With r2SCAN+rVV10, we obtain for the etch step (*O)3Si(OH) + HF(g) + H2O(g) → (*O)2SiF(OH) + *OH + H2O(g) (HF breaking the Si-O back bond, with H2O as the proton's relay) on amorphous SiO2 with 4.1 OH per nm² (at a site where one Si atom starts bonded to O at 1.59, O at 1.61, O at 1.64, O at 1.65 Å, 1.45 nm² cell) (remark: one patch of a glass that a learned potential made; one site of one small amorphous model; the surface is metastable, as it has a lower form) a lower bound on the magnitude of the transition-state imaginary frequency of 149 cm⁻¹.